With WC, we obtain for rhombohedral InAg$_2$LiCl$_6$ [R3, rhombohedral] (using the LiAg$_2$BiCl$_6$ cell parameters) a conduction-band effective mass of 0.43 m0.

With PBEsol+DMFT, we obtain for KMnF3 [I4/mcm] (-3% uniaxial strain along [001]) (remark: not the ground state) a max. long-lived d moment (PM state) of 4.908 μB and a highest instantaneous on-site magnetic moment of the d electrons of 4.917 μB.

With DFT-r2SCAN, we obtain for rhombohedral BiSnInAg$_3$ [R3, rhombohedral] a volume of 22.7 A^3/atom.

With TASK, we obtain for orthorhombic Au$_2$GeSe$_3$ [Cmc2$_1$, orthorhombic] a theoretical energy gap of 1.33 eV.